HSE06 on r²SCAN geometries predicts that an O atom (bonded to 3 Ga at 1.85 to 2.03 Å) in In-Ga-O in the amorphous phase (In:Ga at. ratio 1:5) (quenched, defect-free, sample ID 2) (remark: such values missed their lab check; a learned potential made the glass) has a quadrupole coupling C_Q of ¹⁷O of 5.76 MHz.
r²SCAN+rVV10 with HSE06 band edges predicts that a Ce dopant on a Mo site in molybdenite (MoS2) (space group P63/mmc) (remark: not converged with the cell's size; less sure for a partly filled d or f shell; a lower state may be missing; not checked against measurements) has a transition level above valence band (0/-1) of 0.36 eV and a transition level below conduction band (0/-1) of 1.12 eV.